Computed values

According to r2SCAN meta-GGA, tetragonal Na₂BaNp₂O₇ (I4/mmm) has a dNN(Np–O) of 1.98 Å, a dNN(Na–O) of 2.31 Å and a dNN(Ba–O) of 2.94 Å.

According to r2SCAN meta-GGA, orthorhombic ordered Cu₂Te₀.₅Se₂.₅ (Pmmn) has a principal EFG component Vzz at the Te site of 26.1 ×10²¹ V/m² and an EFG asymmetry parameter η at the Te site of 0.86.

At the r2SCAN meta-GGA level, tetragonal CaNi₂SiP (P4/nmm) shows a shear modulus of 69.8 GPa, an E of 178 GPa, a negative ratio of transverse to axial strain of 0.27, a ρ of 5.01 g cm⁻³, a bulk modulus B of 131 GPa and a universal anisotropy factor AU of 0.32.

According to HSE06 hybrid DFT, monoclinic NiSeO₂ (Pm) has a computed electronic band gap of 0.00 eV.

According to r2SCAN meta-GGA, hexagonal Zr₃Al₃Si₂ (P6̄2m) has a bare plasma frequency ωpl of 2.22 eV, a square root of the mean-square Fermi velocity of 2.70 ×10⁵ m/s, a resistivity–mean free path product (ρλ) of 30.2 ×10⁻¹⁶ Ω m², a minimum plasma energy ħω_p of 1.44 eV, a ħω_p (max) of 2.51 eV and a ρ × λ (best axis) of 23.4 ×10⁻¹⁶ Ω m².

At the r2SCAN meta-GGA level, rhombohedral Ba₃Ru₂IrO₉ (R3̄m) (remark: metallic, and in good metals electrons carry most of the heat) shows a Pugh's ratio B/G of 2.40, a longitudinal speed of sound of 4.84 km s⁻¹, a transverse sound velocity of 2.51 km s⁻¹, an average speed of sound of 2.81 km s⁻¹, a TD of 347 K and an amorphous limit of the lattice thermal conductivity of 0.95 W/(m K).

At the r²SCAN+U+rVV10 level, orthorhombic Cs₂MoBr₅Cl (Fmm2) shows a ΔHf of -1.45 eV/atom.

At the r2SCAN meta-GGA level, triclinic Ni₈IrPt₂ (P1̄) shows a Ni 3d electron count per atom (filled states) of 8.8, a barycentre of the filled part of the Ni 3d band referenced to the Fermi energy of -2.24 eV, an Ir 5d electron count per atom (filled states) of 8.1, a barycentre of the filled part of the Ir 5d band referenced to the Fermi energy of -3.46 eV, a Pt 5d electron count per atom (filled states) of 9.0 and a barycentre of the filled part of the Pt 5d band referenced to the Fermi energy of -4.13 eV.